Calculated properties

tetragonal Ag3Cu3N2 [P-4m2], [110] axis strained uniaxially by +0.75% / PET-OMat-S (machine-learned potential) / energy relative to the unstrained cell 0.123 meV/atom / uniaxial stress, positive in tension 0.308 GPa
wurtzite zinc(II) oxide [P63mc], [11-20] axis strained uniaxially by +1.5% / Tersoff (force field) / energy relative to the unstrained cell 0.633 meV/atom / uniaxial stress, positive in tension 0.786 GPa